[r2SCAN+rVV10] α-cristobalite SiO2(101) at a hydroxyl coverage of 4.9 nm⁻² (one OH per silanol Si), reaction O-Mg(C5H5)* + N2H4 → O-Mg(NHNH2)* + CpH (co-reactant's ligand exchange; following O-H* + MgCp2 → O-Mg(C5H5)* + CpH; the grafted Mg is bonded to one O and one OH of the surface), 1.63 nm² surface cell: ε_HOMO of the starting slab relative to the vacuum level = -5.92 eV, E_LUMO of the slab vs. vacuum (before the step) = -1.74 eV, transition-state shift in the cell's outward dipole with respect to the surface before the reaction step = 0.76 e Å, transition-state Hirshfeld charge of the reacting magnesium atom = 0.47 e